Calculated properties

compound & symmetry & theory & remark & maximum zone-center phonon frequency (no LO-TO splitting) [cm-1] \\
\hline
CsSrF3 & R-3c & DFT-PBEsol & without LO-TO splitting & 419 \\